Computed values

Calculations on the reaction cyclo[CCCHCHCHCH]* → CCHCHCHCHC* on Ru(0001) with r2SCAN+rVV10//rev-vdW-DF2 (remark: not checked against measurements) yield a Δ<sub>r</sub>E for separately adsorbed species of -1.18 eV.